DFT results

(110) face of tungsten with a half monolayer of atomic oxygen adsorbed in threefold hollow positions (2×1 periodicity), reaction MoOCl4 → MoCl2* + O* + Cl* + Cl* (in which further bonds part too), lateral cell area: 1.13 nm² / optB88-vdW//r2SCAN+rVV10 (remark: not checked against measurements) / ΔE_rxn (separated reactants → adsorbed products): -4.28 eV
a-HfO2 slab with 6.7 surface OH per nm², reaction HfCl4 → HfCl3* + Cl* at a full inhibitor layer of phenylphosphonic acid (bound by PhPO3H2 + OH* → PC6H5O3* + H* + H2O; 3.3 per nm²), less one molecule per cell,, lateral cell area: 1.19 nm² / optB88-vdW//r2SCAN+rVV10 (remark: not checked against measurements; one patch of a glass that a learned potential made) / saddle-point energy relative to the isolated reactants: -0.76 eV / activation energy E_a referenced to the adsorbed state: 0.89 eV / transition-state energy difference between the inhibited and uninhibited surfaces (inhibited − uninhibited, each at its best site): 1.24 eV
bare TiN(100) surface, reaction Ru(cymene)(chd) → Ru(chd)* + cymene* (Ru(cymene)(chd) = (1,3-cyclohexadiene)(p-cymene)ruthenium) at a full inhibitor layer of acetylacetone (enol) (bound by Hacac → C5H7O2* + ½ H2; 3.4 per nm²), less one molecule per cell,, lateral cell area: 1.78 nm² / optB88-vdW//r2SCAN+rVV10 (remark: not checked against measurements; from a constrained structure, not a true saddle; its electronic state is in doubt) / activation energy E_a referenced to the adsorbed state: 5.21 eV
clean Cu(110), RuO4 adsorbed, lateral cell area: 1.08 nm² / transition-state theory on r2SCAN+rVV10 / k_B T² d ln k_des/dT for molecular desorption at 250 °C: 4.89 eV / log10 A (s⁻¹), molecular desorption, 250 °C: 17.4 / log10[k_des,mol (s⁻¹)] at 150 °C: -40.9 / log10[k_des,mol (s⁻¹)] at 250 °C: -29.7 / log10[k_des,mol (s⁻¹)] at 350 °C: -22.2 / log10[k_des,mol (s⁻¹)] at 450 °C: -16.8
clean Ru(0001), RuO4 adsorbed on a full inhibitor layer of octylphosphonic acid (bound by OctPO3H2 → PC8H18O3* + ½ H2; 5.7 per nm²), lateral cell area: 1.57 nm² / optB88-vdW//r2SCAN+rVV10 (remark: not checked against measurements; includes a rearrangement of the surface) / ΔE_ads for the molecularly adsorbed state (negative = stable): -0.96 eV
a-SiO2 slab with 4.1 surface OH per nm², MoO2Cl2 adsorbed on a full inhibitor layer of phenol (bound by phenol + OH* → C6H5O* + H2O; 4.1 per nm²), lateral cell area: 1.45 nm² / transition-state theory on optB88-vdW//r2SCAN+rVV10 (remark: not checked against measurements; one patch of a glass that a learned potential made; the slab has a lower form; with estimated vibrations) / log10[k_des,mol (s⁻¹)] at 250 °C: 11.9 / log10[k_des,mol (s⁻¹)] at 400 °C: 12.9
amorphous Al2O3 with 7.2 OH per nm², inhibitor layer of (3-aminopropyl)triethoxysilane (bound by APTES + H* → SiC7H18NO2* + C2H6O), 1.11 nm² cell / HSE06-D3(BJ)//r2SCAN+rVV10 (remark: r2SCAN+rVV10 missed its lab check on layers' densities and losses; one more molecule would fit; one patch of a glass that a learned potential made; the slab has a lower form) / saturated surface coverage, with filling stopped when sites run out or the energy gain per further molecule is more than 0.9 eV below that of the first: 0.9 molecules per nm²
amorphous MoO3 with 4.1 OH per nm² (a model of molybdenum's native oxide), carrying the product of Ru(cymene)(chd) → Ru(cymene)* + chd, H2 adsorbed, lateral cell area: 1.46 nm² / transition-state theory on HSE06-D3(BJ)//r2SCAN+rVV10 (remark: not checked against measurements; includes a rearrangement of the surface; one patch of a glass that a learned potential made; the precursor's own reaction is doubtful) / log10[k_des,mol (s⁻¹)] at 150 °C: 7.8 / log10[k_des,mol (s⁻¹)] at 250 °C: 9.2 / log10[k_des,mol (s⁻¹)] at 350 °C: 10.2 / log10[k_des,mol (s⁻¹)] at 450 °C: 10.9